Computed values

solute Cl at the asymmetric Σ75 (3 -4 0)/(2 -11 10) interface between two CsCl-type NiAl grains misoriented by 52.2° (most stable arrangement found, 3.25 solute atoms per nm²) was studied in RPBE (remark: not checked against measurements; the solute changed the boundary's structure; counted from an added atom in the bulk, though it's lower there on a host's site; a lower structure may exist), where its segregation energy from an interstitial site in bulk NiAl (negative if bound) (mean per solute atom) equals -5.23 eV.